Task: estimate the r²SCAN with semicore states result for a Zn atom (bonded to 4 O at 1.93 to 2.07 Å) in underdense amorphous InGaZnO4 of density 5.24 g/cm³ (pristine structure from quench run 3) (remark: such values missed their lab check; a learned potential made the glass).
Answer: ⁶⁷Zn NMR quadrupolar coupling parameter C_Q 20.5 MHz

Q: What does ωB97M-V//ωB97X-D3(BJ) give for gas-phase dissociative attachment (e + CoCl(CO) → CO + CoCl⁻) (remark: not checked against measurements)?
A: The E_th (thermochemical, 0 K) is 0.21 eV.

Task: estimate the ωB97M-V/SMD//B3LYP-D4 result for the aqueous oxidation of the Si-B bond of SiH2(OH)-BH3⁻ (a cluster model of boron-doped silicon) by HO2⁻ (3 further explicit waters, etchant at 1 mol/L, one-step oxidation) (remark: this method missed its lab check; continuum solvation is poor at so high a charge).
Answer: in vacuo electronic energy contribution to the free energy of activation at 25 °C 271.4 kJ/mol, continuum solvation component of the Gibbs free energy barrier at 25 °C -239.3 kJ/mol, ΔZPE‡ at 25 °C 6.6 kJ/mol, thermal correction to ΔH‡ at 25 °C (ZPE not included) -0.3 kJ/mol and entropy term (-TΔS) of the free energy barrier at 25 °C 49.4 kJ/mol

Task: estimate the r2SCAN result for oxygen in an interstitial position in AlIr [Pm-3m] (P_H2O = P_H2 = 1 bar, solid solution only, compounds not considered) (remark: not checked against measurements; the real crystal is probably full of vacancies, unlike this ideal one).
Answer: log10 of the oxygen solubility (atoms per host atom) at 100 °C -47.3, log10 of the oxygen solubility (atoms per host atom) at 400 °C -26.9 and log10 of the oxygen solubility (atoms per host atom) at 800 °C -17.3

Task: estimate the ωB97M-V//ωB97X-D3(BJ) result for gaseous ReO2H (name: hydridodioxorhenium) (remark: a ground state's spin is unsure).
Answer: ground-state 2S + 1 value 3

Q: What does one-shot HSE06 on r²SCAN+rVV10 orbitals and geometries give for a free-standing rhombohedral (R3) HfO2(111) slab with 5 cation layers (indexed on a 5.1 × 5.1 × 5.1 Å cell, with 4 H2O taken up on each face per 44 Å² cell, faces named by its polarization as cut) (remark: not checked against measurements)?
A: The E_rel of the parent crystal (reference: bulk monoclinic P21/c) is 211.0 meV per cation.

Task: estimate the ωB97M-V//ωB97X-D3(BJ) result for the gas-phase dissociative ionization e⁻ + SnMe3(iPr) → SnMe3⁺ + iPr + 2 e⁻ (remark: not checked against measurements).
Answer: E_th (thermochemical, 0 K) 8.95 eV

Task: estimate the RPBE//rev-vdW-DF2 result for the reaction MoCp(CO)2(NO)* → MoCp(CO)2* + NO* on Mo(111) (remark: it probably has a faster way to split; the top lies below the separated reactants or products).
Answer: E_TS − E_IS, with the adsorbed reactant as initial state -0.05 eV and apparent activation energy relative to the gas-phase reactant -2.70 eV

Task: estimate the rev-vdW-DF2 result for the surface reaction CHNH_ads → HCN_ads + H_ads on tetragonal MoSi2(110) terminated by both Mo and Si atoms (remark: this method missed its lab check).
Answer: E_TS − E_IS, with the adsorbed reactant as initial state 1.35 eV

Task: estimate the HSE06 result for Nb5Sb4 [I4/m] (structure optimized with r2SCAN).
Answer: average carrier speed at the Fermi level 4.34 ×10⁵ m/s

Task: estimate the r2SCAN result for a Zn atom (bonded to 5 O at 1.95 to 2.30 Å) in amorphous In-Zn-O with In:Zn = 1:2 (pristine structure from quench run 2) (remark: such values missed their lab check; a learned potential made the glass).
Answer: ⁶⁷Zn NMR quadrupolar coupling parameter C_Q 15.6 MHz and electric field gradient asymmetry parameter 0.64

Q: What does PW6B95-D3(BJ)//ωB97X-D3(BJ) give for the gas-phase silylation TiBr4 + SiH4 → Ti(SiH3)Br3 + HBr (remark: not checked against measurements)?
A: The enthalpy barrier at 298 K with respect to the free reactants on the singlet potential energy surface is 181.6 kJ/mol.

Task: estimate the r²SCAN ΔSCF result for an N atom (bonded to 5 Ti at 2.12 to 2.23 Å and 1 Hf at 2.16 Å; 2.9 Å from the defect's centre; in the electrode's outer plane) at an N vacancy (in the electrode's outer plane) in a stack of amorphous HfO2 between TiN(001) electrodes (remark: atoms' shifts narrowly missed their lab check; one small model of the interface; the stack has a lower, rebuilt form).
Answer: N 1s CLS vs. the same atom with the defect absent 0.21 eV

Q: What does ωB97M-V//ωB97X-D3(BJ) give for gaseous WSCl⁺ (triplet, cation of: chlorosulfidotungsten) (remark: the singlet is spin-contaminated, so the true gap is probably about twice this)?
A: The singlet–triplet electronic energy gap (E_S − E_T) is 0.29 eV.

Task: estimate the ωB97X-D3(BJ) result for gaseous Al(NH2)⁺ (doublet, cation of: amidoaluminium).
Answer: harmonic vibrational frequency of mode 1 of 6 (ascending order) 351 cm-1, harmonic vibrational frequency of mode 2 of 6 (ascending order) 636 cm-1, harmonic vibrational frequency of mode 3 of 6 (ascending order) 901 cm-1, harmonic vibrational frequency of mode 4 of 6 (ascending order) 1534 cm-1, harmonic vibrational frequency of mode 5 of 6 (ascending order) 3561 cm-1 and harmonic vibrational frequency of mode 6 of 6 (ascending order) 3648 cm-1

Task: estimate the HSE06 result for substitutional boron on the aluminum site in corundum (aluminum oxide) (chemical potentials referenced to the elemental phases) (remark: not checked against measurements).
Answer: formation energy ΔE_f with the Fermi level at the center of the bandgap 3.53 eV, thermodynamically stable charge state at E_F = E_VBM + E_g/2 0.00 e, formation energy E_f of the defect with charge +3 for a Fermi level at the top of the valence band 2.05 eV, formation energy E_f of the defect with charge +2 for a Fermi level at the top of the valence band 2.28 eV, formation energy E_f of the defect with charge +1 for a Fermi level at the top of the valence band 2.61 eV and formation energy E_f of the defect with charge 0 for a Fermi level at the top of the valence band 3.53 eV

Q: What does r2SCAN give for F_O in amorphous In-Zn oxide (In:Zn = 2:1) (oxygen position formerly bound to four indium atoms at 2.13, 2.17, 2.18 and 2.24 Å, Fermi level at the bottom of the conduction band, relative to half a molecule each of F2 and O2) (remark: a learned potential made the glass; not checked against measurements; one site in one model; in a larger cell the conduction band may take its electrons; includes a lasting rearrangement of the glass)?
A: The energy of formation for charge state -1 is 1.47 eV.

Task: estimate the PBEsol Born charges result for the cell's unreacted Si-H bonds (7, held in place) around the step Si-H* + BCl3 → Si-BCl2* + HCl on dimerized Si(100) slab (2×1 reconstruction, one terminal H per dimer atom) (A_cell = 1.2 nm²) (remark: not checked against measurements; the product may have lower forms; rough, from few k-points).
Answer: summed IR stretch intensity (after the step, E ⊥ surface) 67 km/mol

Task: estimate the r²SCAN-D4//PBE0-D3(BJ) result for the gas-phase reaction Hf(iPr)4 → HfH(iPr)3 + propene (remark: not checked against measurements).
Answer: ΔrH(298 K) 110.4 kJ/mol

Q: What does rev-vdW-DF2//r²SCAN+rVV10 give for the reaction CH3* + H* → CH4(g) (recombinative desorption) at two neighbouring top atoms (Al-CH3 and Ga-H) on H-passivated GaN(0001), except at the reaction site (0.75 ML H coverage, 1.05 nm² surface cell) (remark: r2SCAN+rVV10 missed its lab check on barriers)?
A: The activation energy is 2.03 eV.

Q: What does HSE06 give for free-standing 2H-MoTe2 monolayer with Ni at the Mo site (remark: a hybrid suits the metal reservoir poorly; not checked against measurements)?
A: The formation energy of the neutral defect referenced to fcc Ni and bcc Mo is 2.30 eV.

Q: What does binary-encounter-Bethe (BEB) theory on Hartree-Fock orbitals with an ωB97M-V threshold give for gaseous Te(OH) (name: hydroxotellurium) (remark: not checked against measurements)?
A: The σ_ion (total, electron impact, 10 eV) is 0.360 Å², the σ_ion (total, electron impact, 12 eV) is 1.09 Å², the σ_ion (total, electron impact, 15 eV) is 2.06 Å², the σ_ion (total, electron impact, 20 eV) is 3.53 Å², the σ_ion (total, electron impact, 30 eV) is 5.39 Å² and the σ_ion (total, electron impact, 50 eV) is 6.61 Å².

Q: What does RPBE give for B2V3 [P4/mbm] (remark: not checked against measurements)?
A: The (ħω_p,a)² is 12.5 eV² and the squared Drude plasma frequency (ħω_p)² along c is 21.2 eV².

Q: What does RPBE on r²SCAN geometries give for Co migration by the vacancy mechanism in HfN [Fm-3m] (on Hf's site, paired with a vacancy of Hf, rich limits set by the pure elements or spontaneous vacancies, ignoring other compounds) (remark: the same calculation in r2SCAN missed its lab check; diffusion in real samples may be far faster)?
A: The Q with thermal equilibrium vacancies (Hf-rich limit) is 3.60 eV and the Q with thermal equilibrium vacancies (N-rich limit) is 2.83 eV.